Simulation summary

[DFT-r2SCAN] cubic F6HfMn in Fm-3m, cubic: calculated density = 4.17 g cm⁻³, E_compound − E_competing phases = -2 meV/atom, cohesive energy = 5.49 eV per atom; vs experiment: density = 4.25 g/cm³ (X-ray density, X-ray powder diffraction)